{"formula": "a-Al2O3 (7.2 OH/nm²)", "case": "reaction C3H9OSi* + H2 → C3H10OSi + H* at a full inhibitor layer of hexamethyldisilazane (bound by SiMe3(NHSiMe3) + H* → SiC3H9* + SiC3H11N; 2.7 per nm²), 1.11 nm² cell", "xc": "r²SCAN+rVV10", "remark": "one patch of a glass that a learned potential made; the slab has a lower form", "dTS(H–O) of the bond formed in the reaction [Å]": 1.17, "dTS(H–Al) of the bond formed in the reaction [Å]": 1.78, "H-H distance at the transition state, for a bond that the reaction breaks [Å]": 1.10, "O–Al separation at the saddle point for the bond that breaks [Å]": 1.92, "lower bound on ν_imag of the transition state [cm-1]": 983, "ΔE_ZPE of the transition state with respect to the isolated reactants [eV]": 0.15}
{"formula": "F occupying the oxygen site in a-InGaZnO4", "case": "charge -1, as a fluoride ion, with two electrons trapped near it, with F bonded to Ga at 2.13 Å, In at 2.21 Å, In at 2.32 Å, In at 2.50 Å", "xc": "DFT (r2SCAN)", "remark": "a learned potential made the glass; in a larger cell the conduction band may take its electrons", "highest harmonic wavenumber of the defect with the host atoms frozen [cm-1]": 368, "net atomic charge of that F from Bader analysis [e]": -0.82}
{"formula": "H3PO4-induced splitting of TaO(OH)2-OTaO(OH)2 (Ta2O5 model cluster) at its Ta–O bond under aqueous conditions", "case": "3 further explicit waters, etchant at 1 mol/L, a path on which the metal first binds the new group", "xc": "r²SCAN-D4/SMD//B3LYP-D4", "remark": "this method missed its lab check; the change with temperature is unreliable; the metal has fewer neighbors than in many solids, so may react far more easily than its film; the metal may hold too few waters; ωB97M-V's barriers on metals are below measured ones; forms with a further bridge, which can be much lower, were left out", "log10 of the per-bond transition state theory rate in s⁻¹ at 80 °C in 1 M etchant": 4.2, "log10 of the per-bond transition state theory rate in s⁻¹ at 160 °C in 1 M etchant": 5.7}
{"formula": "H-doped Σ7 (0001) twist grain boundary of hcp Ru", "case": "0.75 solute atoms per nm²", "xc": "DFT-PBEsol", "remark": "the same calculation in r2SCAN missed its lab check", "energy change on moving the solute from its most stable bulk Ru site to the most stable segregation site (negative if bound) [eV]": -0.23}
{"formula": "(Ga, Sb) co-doped rutile TiO2 with 1 Ga and 1 Sb on Ti sites in 8 formula units", "case": "lowest arrangement found, stress-free, space group Imm2, the ideal rutile cell's axes a ≤ b", "xc": "PBEsol on r²SCAN+rVV10 geometries", "remark": "this method missed its lab check", "optical relative permittivity parallel to a": 6.34, "electronic dielectric constant ε∞ along b": 6.34, "optical-frequency dielectric constant for E ∥ c": 7.41}
{"formula": "6-cation-layer brookite TiO2(001) slab in vacuum", "case": "indexed on a 9.2 × 5.4 × 5.1 Å cell, bare", "xc": "LDA on r²SCAN+rVV10 geometries", "remark": "not checked against measurements; these methods wrongly put other TiO2 phases below rutile", "relative energy with respect to the bulk rutile phase (P42/mnm) [meV per cation]": 312.9, "excess energy of the underlying bulk polymorph over bulk rutile (P42/mnm) [meV per cation]": -31.7}
{"formula": "gaseous C4F10", "case": "name: decafluorobutane", "xc": "PBE0-D3(BJ)//ωB97X-D3(BJ)", "ionization energy without geometry relaxation [eV]": 12.59, "adiabatic IE [eV]": 11.80}
{"formula": "PH3 adsorbed on the clean TiN(100) surface", "case": "coverage 0.86 per nm², intact", "xc": "RPA@PBEsol//r²SCAN+rVV10", "remark": "not checked against measurements; the program warned about an electronic state", "Ead (negative values indicate attraction to the surface) [eV]": -0.54}